PBEsol run on Ag₂InBi₂ in P2₁/m, No. 11 finished: enthalpy of formation = 0.07 eV atom⁻¹
WC run on Ag5Pd5Sn2 in Pmmm, Pmmm order with 67% unlike pairs (remark: doubtful: it includes the strain energy of another functional's geometry) finished: enthalpy of formation = -0.20 eV atom⁻¹
optPBE-vdW run on YPdSn₂ in P4/nmm, No. 129 (remark: doubtful: it includes the strain energy of another functional's geometry) finished: enthalpy of formation = -0.66 eV atom⁻¹
PET-OMat-S (machine-learned potential) run on Hg2Mg2S3Te in P4mm finished: enthalpy of formation = -0.61 eV atom⁻¹